Simulation summary

- Bi₂Te₃ (R3m, rhombohedral), free-standing 2D crystal, 3-layer-thick film: HSE06+D3 (remark: doubtful) electron affinity (EA) 4.46 eV; vs experimental value: Bi2Te3 (R-3m): electron affinity 5.2 eV
- Rb₂AgCrCl₆ (R-3, rhombohedral): r²SCAN largest atomic spin magnetic moment 2.853 μ_B
- Ti5Se4 (I4/m), (110) surface, 20.3 Å film: OFR2 work function φ 3.51 eV
- GaAl₄As₄Sb (I-4m2, tetragonal): GGA-PBEsol (remark: doubtful) relative permittivity εr (electronic contribution, averaged over directions) 11.20, mean long-wavelength refractive index 3.347